First-principles data

r2SCAN+rVV10 gives NaC4 [#166] a magnetization M of 0.00 μ_B/atom.
HSE06 predicts that Al4Rh2O9 [#194] has an enthalpy of formation of -2.36 eV/atom.
r2SCAN+U gives MoO3 [I23] a magnetization M of 0.00 μ_B/atom.
r2SCAN predicts that Ti4TaN4 [I4/m] has an atomic volume of 10.6 Å³/atom.
r2SCANh predicts that SrGa2O4 [P21/m] has a magnetization M of 0.00 μ_B/atom.
Experiment gives Ga2O3 (β, C2/m) a shear modulus of 88 GPa (298 K, Voigt average of measured single-crystal stiffnesses) and a Young's modulus of 261 GPa (single crystal, nanomechanical resonators). r2SCAN predicts that Ga2O3 (gallia) [#206] has a G of 95 GPa and an elastic modulus (E) of 249 GPa.
Boltzmann equation in r2SCAN+U, with Co's mass set to 27 gives CuCoO2 delafossite (temperature: 300, mass of: Co, mass: 27.0) a coherence fraction κ_C/κ_L at 300 K (r2SCAN+U, BTE, one element's mass changed) of 0.10 %, a relative contribution of four-phonon processes to the scattering of heat-carrying modes at 300 K, from the r²SCAN+U Boltzmann transport equation with the atomic mass of one element modified of 12.5 %, a κ-weighted median phonon MFP at 300 K with mass substitution on one element (Boltzmann transport, r2SCAN with Hubbard U) of 122.4 nm, a lattice thermal conductivity along the a axis at 300 K from the Boltzmann transport equation using r²SCAN+U, with the mass of one element altered of 121.88 W/mK, a κ_lat,b(300 K) from r²SCAN+U BTE calculations with the mass of one atomic species changed of 121.88 W/mK and a lattice thermal conductivity along the c axis at 300 K (BTE, r2SCAN+U, one element's mass altered) of 86.55 W/mK.
strained cells' levels (r2SCAN, without spin-orbit coupling) predicts that Cs2NaNi3RhTe6 [#166] (temperature: 300, bands: hse06, carriers: holes, doping: 19) has a DP constant for holes of 1.8 eV.